| compound | space group | case | theory | remark | E_f [eV] |
|---|---|---|---|---|---|
| Rh2Ni3Al10 | P4/mmm | neutral Ni-on-Al antisite (next to 6 Al and 4 Ni), 30-atom cell, from the pure elements | GGA-PBEsol | - | 0.46 |
| trigonal Ba2SbI | P3m1, No. 156 | neutral antimony on the iodine site, 36-atom supercell, elemental reference states | GGA-PBEsol | - | 3.93 |
| tetragonal Fe-Ni compound Fe2Ni | I4/mmm, No. 139 | neutral nitrogen at an interstitial site, 27-site supercell, μ_Ni at the Ni-rich limit | r²SCAN | doubtful: it includes the strain energy of another functional's geometry | 0.41 |
| tetragonal AlHf2VO8 (aluminum hafnium vanadium oxide) | I-4, No. 82 | neutral vacancy on the oxygen sublattice (next to 1 Al), 24-atom supercell, elemental reference states | GGA-PBE | - | 4.00 |
| beta-silicon nitride | P63/m, No. 176 | neutral vacancy on the silicon sublattice, 28-site supercell, μ_N at the N-rich limit | BLYP | doubtful: it includes the strain energy of another functional's geometry | 7.88 |
| PtCuAl3 | P3m1 | neutral Pt vacancy, 30-atom cell, from the pure elements | DFT-LDA | doubtful: it includes the strain energy of another functional's geometry | 3.50 |
| half-Heusler NiScSb | - | neutral scandium on the nickel site, 24-atom supercell, elemental reference states | PET-OMat-S (machine-learned potential) | - | 4.23 |
| monoclinic ordered Hf0.5Zr0.25Ti0.25S2 | P2/m, No. 10 | neutral vacancy on the sulfur sublattice (next to 2 Hf and 1 Ti), 24-atom supercell, elemental reference states | MACE-MPA-0+D3(BJ) (machine-learned potential) | - | 3.29 |
| tetragonal YScCo4B4 (yttrium scandium cobalt boride) | P4/mmm, No. 123 | neutral yttrium on the cobalt site, 40-atom supercell, elemental reference states | SevenNet-0 (machine-learned potential) | - | 3.09 |
| Sc2InGaO6 | R3 | neutral In vacancy, 40-atom cell, from the pure elements | MACE-MPA-0 (machine-learned potential) | - | 7.18 |
| rhombohedral TiCrC2 (titanium chromium carbide) | R-3m, No. 166 | neutral nitrogen at an interstitial site, 28-atom supercell, elemental reference states | GGA-PBEsol | - | 4.27 |
| Mg4ZnO5 | C2/m | neutral O vacancy (next to 4 Mg and 2 Zn), 30-atom cell, from the pure elements | DFT-LDA | doubtful: it includes the strain energy of another functional's geometry | 5.96 |